DFT-PBE predicts that the (100) face of orthorhombic Si3C2Ge (space group Imm2) (4.9 Å slab) has a surface energy of 1.59 J/m². DFT-PBE predicts that the (100) face of orthorhombic MnP (space group Pnma) (7.8 Å slab) (remark: doubtful: it includes the strain energy of another functional's geometry) has a surface energy of 2.63 J/m².